[hybrid DFT (HSE06)] BiSbTeSe2, sheet (remark: doubtful: it includes the strain energy of another functional's geometry): mixing enthalpy ΔH_mix with respect to BiSbTe3 and BiSbSe3 in the same 2D structure = 14.73 meV per atom
[PET-OMat-S (machine-learned potential)] BiSbTe2Se, nanosheet: mixing enthalpy ΔH_mix with respect to BiSbTe3 and BiSbSe3 in the same 2D structure = 13.12 meV per atom
[DFT (r2SCAN)] Bi2Sb2TeSe5, nanosheet (remark: doubtful: it includes the strain energy of another functional's geometry): mixing enthalpy ΔH_mix with respect to BiSbTe3 and BiSbSe3 in the same 2D structure = 24.18 meV per atom
[PW91] Bi2Sb2Te5Se, nanosheet (remark: doubtful: it includes the strain energy of another functional's geometry): mixing enthalpy ΔH_mix with respect to BiSbTe3 and BiSbSe3 in the same 2D structure = 14.77 meV per atom